Y2Pd4Zn3 (132) [Cmce, #64] / r2SCAN meta-GGA / surface energy 1.41 J/m2
SnIrSe [Pbca, #61] / r2SCAN meta-GGA / magnetic moment 0.00 μB/atom
TiSnO4 [Cmmm, #65] / TASK / theoretical excess of the least direct gap over the band gap in TASK 0.00 eV
Zr6AlTe2 (11-20) [P-62m, #189] / r2SCAN meta-GGA / surface energy 1.35 J/m2
Ni2ZnB [C2/m, #12] / r2SCAN meta-GGA / formation energy -0.28 eV/atom
AgGa15Ge4Sb8Te4 [Cm, #8] / r2SCAN+rVV10 / shear modulus 26 GPa / Young's modulus 66 GPa
VCrC [P21212] / r2SCAN meta-GGA / density 6.21 g/cm³ / energy above competing phases 128 meV/atom / cohesive energy 5.53 eV/atom / states at Fermi level 0.59 per eV per atom
Zn12SnSi5O24 [P1, #1] / r2SCANh / formation energy -2.17 eV/atom
SrSeO3 [Pnma, #62] / r2SCAN meta-GGA / formation energy -2.05 eV/atom [measured: SrSeO3 (phase not stated): formation enthalpy -1051.8 kJ/mol (298.15 K, reaction calorimetry)]
Sr24W7TeO48 [P-1, #2] / r2SCANh / theoretical band gap 4.47 eV
PbI2 (0001) [P-3m1, #164] / HSE06, as a correction to r2SCAN+rVV10 / ionisation energy by HSE06 6.40 eV / electron affinity by HSE06 at the most stable face 3.61 eV
Ca15Cu16MnO32 [I4/mmm, #139] / r2SCAN+U / formation energy -1.99 eV/atom
DySnSbO6 [P312], (2-1-12) surface / r2SCAN meta-GGA / adsorption energy of H on an anion -0.93 eV
YAu3Ga2 [C2/m, #12] / r2SCAN meta-GGA / volume 18.9 Å³/atom
NdMg5Ni [Cmcm] / r2SCAN meta-GGA / formation energy -0.13 eV/atom
Sr7ZrSi6O21 [R-3, #148] / r2SCAN meta-GGA / formation energy -3.29 eV/atom